DFT results

crystal, method, log10 of the gate threshold voltage drift in mV
"3-fold coordinated fluorine atom in a 4 nm HfO2 dielectric (1 nm SiO2 underlayer, +0.2 V dipole)", HSE06 trap levels in multiphonon rate equations with Poisson's equation, 0.0934